In2BN3 [Cmc21]; DFT (PBEsol); computed energy band gap 0.96 eV
hexagonal Pd-Cu-In compound Pd2CuIn [P-6m2]; optB88-vdW; computed energy band gap 0.00 eV